Computed values

Formula; Space group; Functional; E_form [eV/atom]
In2B2P3As; R3m, #160; PBEsol; 0.2